With DFT (PBEsol), we obtain for Re2WN(0001) surface (P-6m2) an E_surf of 1.82 J/m2.
With DFT (PBEsol), we obtain for Y2BC2 (I4/mmm) a ρ_calc of 5.03 g/cc and a density of states at the Fermi energy of 0.49 per eV per atom.
Calculations on Bi3CaO6 (R-3) with DFT (r2SCAN) yield a bulk modulus B0 of 85 GPa.
Calculations on Tc3OsN2 (P63/mmc) with DFT (r2SCAN) yield a bulk modulus B0 of 383 GPa.
Calculations on RhVO4 (C2/m) with r2SCAN+U yield a shear elastic modulus of 57 GPa and a Young's modulus E of 155 GPa.
With hybrid DFT (HSE06), we obtain for AuPdAgO4 (Pmc21) a computed minimum direct band gap of 0.96 eV.
Calculations on BiCs3Te3 (C2/c) with Boltzmann equation in r2SCAN+rVV10 yield a r2SCAN BTE mode-averaged phonon linewidth normalized by frequency at room temperature of 12.90 %.
With DFT (r2SCAN), we obtain for AlCoFe2(010) surface (Immm) an E_surf of 2.32 J/m2.